zincblende SiC, Mn incorporated on the Si sublattice, 3C polytype, charge -2, spin 5/2, about Td symmetry, nucleus: C with 3 Si at 1.82 Å and 1 Mn at 2.06 Å, 2.06 Å from the atom with the most spin, mean of 4 alike; HSE06 hybrid DFT; ¹³C hyperfine A-tensor eigenvalue closest to zero -4.75 MHz; middle principal component of the carbon-13 HFC tensor (ordered by magnitude) -7.96 MHz; largest-magnitude principal value of the ¹³C hyperfine tensor -7.96 MHz; core contribution to A_iso(¹³C) 0.08 MHz
cubic diamond (C), defect pair of substitutional O and substitutional Ge, charge +1, spin 1/2, about Cs symmetry, nucleus: C with 4 C at 1.53 to 1.54 Å, 3.7 Å from the atom with the most spin, mean of 2 alike; HSE06 hybrid DFT; ¹³C hyperfine A-tensor eigenvalue closest to zero 9.80 MHz; middle principal component of the carbon-13 HFC tensor (ordered by magnitude) 9.97 MHz; largest-magnitude principal value of the ¹³C hyperfine tensor 14.5 MHz; core contribution to A_iso(¹³C) -1.02 MHz